First-principles data

chalcopyrite zinc germanium diphosphide (space group I4̄2d), point defect V_Ge by hybrid DFT (HSE06) (remark: further charges may be stable) -> (2-/4-) defect level above the top of the valence band 1.87 eV, (2-/4-) defect level below the bottom of the conduction band 0.01 eV
orthorhombic BiInS₃ (102) (space group Pnma), outermost layer S, subsurface Bi, from the bulk band edges by r2SCAN+rVV10 -> electron affinity 4.4 eV